[HISS] beta-silicon nitride (space group No. 176), N vacancy next to Hf on the Si site (V_N–Hf_Si), on the N site with 3 Si neighbours at a mean 1.74 Å, net spin 1 μB at charge -2 and 0 μB at charge -3 (remark: such barriers missed their lab check, and real ones can be far lower): classical capture barrier from the configuration-coordinate curves (electron capture at charge -2) = 0.05 eV, Marcus capture barrier (electron capture at charge -2) = 0.09 eV
[DD-r2SCAN] ordered Hf0.5Zr0.5O2 (space group No. 7), Ag on the Hf site (Ag_Hf), net spin 1 μB at charge 0 and 0 μB at charge -1 (remark: from an extrapolated curve; such barriers missed their lab check, and real ones can be far lower): classical capture barrier from the configuration-coordinate curves (electron capture at charge 0) = 2.04 eV
[DD-r2SCAN] monoclinic ZrO2 (space group P21/c), Pt on Zr's site, net spin 0 μB at charge 0 and 1 μB at charge -1 (remark: one charge is never the lowest (negative U); from an extrapolated curve; such barriers missed their lab check, and real ones can be far lower): classical capture barrier from the configuration-coordinate curves (electron capture at charge 0) = 0.20 eV
[r²SCAN] β-Ga2O3 (space group C2/m), Al on Ga's site next to a vacancy of O, on the O site with 3 Ga neighbours at a mean 1.91 Å and the Ga site with 6 O neighbours at a mean 2.00 Å, net spin 1 μB at charge +1 and 0 μB at charge 0, in a metastable form at charge 0 (remark: one charge is never the lowest (negative U); the pair isn't bound at some charges; such barriers missed their lab check, and real ones can be far lower): classical capture barrier from the configuration-coordinate curves (electron capture at charge +1) = 0.00 eV, Marcus capture barrier (electron capture at charge +1) = 0.01 eV